DFT results

We ran PBEsol + non-self-consistent spin-orbit coupling on rescaled r²SCAN geometries on a freestanding nanowire (growth direction [111], diameter 0.75 nm) of RhSi (P2_13, cubic) (28 atoms per repeat, as Rh14Si14) (remark: partly reconstructed from the ideal cut) and found that its density of states at the Fermi level (broadened, with the Fermi level inside its gap) is 0.133 states/(eV atom).

We ran r²SCAN on PBEsol geometries on copper atoms randomly occupying ruthenium lattice sites in RuAl (Pm-3m, cubic) (6.1 per 100 lattice sites, or 12% of the Ru sites) and found that its density of states at the Fermi level is 0.60 states/(eV atom).